Computed values

Q: What does r²SCAN+rVV10 give for orthorhombic Cd3BeTe4 (space group Pmn21, No. 31)?
A: The formation energy is -0.5 eV per atom.

Task: estimate the r2SCAN meta-GGA result for spinel MgGa2O4 (space group Fd-3m, No. 227).
Answer: density 5.22 g/cm³, energy above competing phases 20 meV/atom and cohesive energy 5.05 eV/atom
Measurements on it find a density of 5.298 g/cm³ (spinel, X-ray density).

Task: estimate the r2SCAN meta-GGA result for orthorhombic Sr2Ga (space group Pnma, No. 62).
Answer: bulk modulus 23 GPa

Task: estimate the r2SCAN meta-GGA result for the (21-1) surface of TaMoB2 (space group P21/m) (remark: on (21−1), next to Ta, at a higher saddle than the lowest, with the bond at 1.22 Å).
Answer: transition-state energy for splitting N2 in r2SCAN 0.28 eV

Task: estimate the r²SCAN+rVV10 result for InGa3N4 (space group I-42m).
Answer: magnetic moment 0.0 μB per atom

Task: estimate the rev-vdW-DF2 result for VS2 (space group P-3m1).
Answer: formation energy -1.0 eV per atom

Task: estimate the r2SCAN meta-GGA result for the (10-10) facet of hexagonal Hf5Ge3Si (space group P63/mcm, No. 193).
Answer: surface energy 1.7 J/m²

Task: estimate the RPBE result for the (310) facet of orthorhombic Ru3BiSb5 (space group Pmn21, No. 31).
Answer: adsorption energy of H by RPBE -0.23 eV

Task: estimate the r2SCAN meta-GGA result for the (011) facet of orthorhombic Ba3B2N4 (space group P212121, No. 19) (alternative termination) (remark: perhaps lowered by a distortion).
Answer: surface energy 0.9 J/m²

Task: estimate the r2SCAN meta-GGA result for Au9Ti24N16 (space group Cm).
Answer: magnetic moment 0.0 μB per atom

Q: What does r2SCAN meta-GGA give for orthorhombic AcTeBr (space group Pnma, No. 62)?
A: The bulk modulus is 28 GPa.

Task: estimate the r2SCAN meta-GGA result for ScTaGe4 (space group Amm2).
Answer: volume 17 Å³ per atom

Task: estimate the HSE06 hybrid DFT result for orthorhombic Sr2BeS3 (space group Pnma, No. 62).
Answer: formation energy -1.9 eV per atom

Task: estimate the r²SCAN+rVV10 result for orthorhombic RbBa2AsO (space group Pnma, No. 62).
Answer: formation energy -1.7 eV per atom

Q: What does r²SCAN+rVV10 give for cubic Bi12MoO20 (space group I23, No. 197)?
A: The density is 9.24 g/cm³, the energy above competing phases is 49 meV/atom and the cohesive energy is 4.23 eV/atom.

Q: What does r2SCAN meta-GGA give for orthorhombic SrAl2ThO6 (space group Cmcm, No. 63)?
A: The shear modulus is 129 GPa and the Young's modulus is 318 GPa.

Q: What does HSEsol give for Bi10Ge4O23 (space group P1)?
A: The magnetic moment is 0.0 μB per atom.

Task: estimate the HSE06, on the structure from r²SCAN+rVV10 result for hexagonal NaSnP (space group P63mc, No. 186).
Answer: electronic permittivity in HSE06 8.99

Task: estimate the r2SCAN meta-GGA result for hexagonal Y2HfN3 (space group P63/mmc, No. 194) (remark: the magnetic order is undecided).
Answer: magnetic moment 0.1 μB per atom

Q: What does r²SCAN+rVV10 give for cubic La8CoTe7 (space group Fm-3m, No. 225)?
A: The shear modulus is 30 GPa and the Young's modulus is 76 GPa.

Task: estimate the a search for surface states (r²SCAN) result for cubic CaH2 (space group Fm-3m, No. 225).
Answer: theoretical semilocal surface band gap 0.56 eV

Task: estimate the the study of doping limits (r²SCAN, against HSE06's band edges) result for orthorhombic FeAs2 (space group Pnnm, No. 58).
Answer: p-type doping limit above the valence-band top 0.03 eV and n-type doping limit below the conduction-band bottom -0.63 eV

Q: What does r²SCAN+rVV10 give for the (11-1) facet of triclinic Sm4(HO2)(SeO3)4(OH)3·4H2O (space group P1, No. 1)?
A: The surface energy is 0.4 J/m².

Q: What does NEVPT2 give for HgIn2S4 (space group Fd-3m)?
A: The energy of Co²⁺'s ⁴T1(F) band is 0.69 eV and the energy of Co²⁺'s ⁴T1(P) band is 2.30 eV.

Task: estimate the r2SCAN meta-GGA result for tetragonal TiGeSb (space group P4/nmm, No. 129).
Answer: formation energy -0.4 eV per atom

Q: What does r²SCAN+rVV10 give for the (10-1) surface of Hg3V2O6 (space group P-1)?
A: The surface energy is 0.6 J/m².

Q: What does the study of a defect in HSE06 (with r²SCAN+rVV10's lattice and size correction) give for a V_Te center in monoclinic YSb3Te6 (space group P21/m, No. 11)?
A: The defect's acceptor level by HSE06, above the valence-band top is 0.44 eV and the distance of the anion vacancy's deepest level from a band edge, by HSE06 is 0.33 eV.

Task: estimate the r²SCAN+rVV10 result for Mg11CdZn12O24 (space group Pm).
Answer: electrons' distance to the next band at their edge 2.64 eV, holes' least distance to the next band, among the states near their edge 0.00 eV, hole mass in the lightest direction 2.32 mₑ, hole mass in the heaviest direction 11.83 mₑ, distance from the holes' edge to the other spin's 0.00 eV and holes' distance to the next band at their edge 0.02 eV

Q: What does r2SCAN meta-GGA give for the (20-25) facet of rhombohedral Cu3Si2 (space group R-3m, No. 166)?
A: The work function is 4.6 eV.

Task: estimate the r2SCAN meta-GGA result for monoclinic Ba24LaO25 (space group C2, No. 5) (remark: the magnetic order is undecided).
Answer: largest atomic moment 0.02 μB and magnetisation 0.01 T

Task: estimate the r²SCAN+rVV10 result for tetragonal Cd4PoTe3 (space group I-42m, No. 121).
Answer: volume 35 Å³ per atom

Q: What does r2SCAN meta-GGA give for the (10-1) facet of triclinic KNa3SiO4 (space group P-1, No. 2)?
A: The surface energy is 0.5 J/m².